Computed values

crystal, space group, case, method, remark, result
monoclinic Ac₂MnNiO₆, C2/m, "substitutional Pb on the Mn site (Pb_Mn), 1/4 substitution", vdW-DF2, -, net spin moment of the cell 17 μB; largest spin moment on one atom 2.847 μB
HfNb2C3, P-3m1, "Ta substituting for Nb, 1 in 8", PET-OMat-S (machine-learned potential), -, substitution energy -0.30 eV
orthorhombic ordered Ga₀.₅Al₀.₅As₀.₂₅Sb₀.₇₅, Pmm2, "neutral antisite Sb on the As sublattice (Sb_As), cell size N_atoms = 32", DFT (r2SCAN), -, mean outward shift of the defect site's first shell of neighbours 0.143 Å; largest shift of a host atom 0.157 Å
TiPt2Zn2, C2/m, "(001) surface, 4.4 Å film", hybrid DFT (HSE06), doubtful: it includes the strain energy of another functional's geometry, surface energy 1.38 J/m²
tetragonal MgPt₅Ga, P4/mmm, "neutral Mg vacancy defect (Vac_Mg), cell size N_atoms = 28", N12, -, density of states within about 0.4 eV of the Fermi level 0.803 states/eV per atom
rhombohedral Y₂Rh₃Au, R3̄m, "substitutional Pd on the Au site (Pd_Au), 1/4 substitution", DFT (r2SCAN), -, lattice constant a 5.377 Å; lattice constant c 13.04 Å; mean distance from the doped site to its 6 nearest neighbours 2.650 Å; change in volume per atom -0.633 %
monoclinic MgZrNb₂O₈, C2, "neutral antisite Mg on the Nb sublattice (Mg_Nb) (site 2 of 2), 24-atom cell, chemical potentials of the pure elements", DFT (r2SCAN), -, formation energy 8.30 eV
tetragonal Fe₃Co₃Pt₂Ni₂, P4mm, -, EAM (force field), doubtful: it relaxed to a cell whose proportions differ from the given one's by over 8%, volume 11.6 Å³ per atom
cubic Ti₄Co₇Ge₆, Im3̄m, "substitutional As on the Ge site (As_Ge), 1/12 substitution", DFT (r2SCAN), -, substitution energy -0.12 eV
hexagonal MgSc₂B₆, P6/mmm, -, PET-MAD-S 1.6 (machine-learned potential), -, volume 9.9 Å³ per atom
Sn2Pt3S3Se7, P3m1, "neutral S-on-Se antisite (site 3 of 7), 45-atom cell", r2SCAN+rVV10, -, mean outward shift of the defect site's first shell of neighbours -0.041 Å; largest shift of a host atom 0.043 Å
monoclinic ordered In₀.₈Al₀.₂P₀.₈Sb₀.₂, Cm, "(112̄0) facet, 8.4 Å slab", r2SCAN+D3(BJ), -, calculated band gap 1.41 eV